How well do first-principles methods describe Ca2Fe(PO4)2·2H2O (P-1)?

Density. Calculations give 3.17 g/cm³ with r²SCAN+U. In the lab it is 3.16 g/cm³ (messelite, measured specific gravity).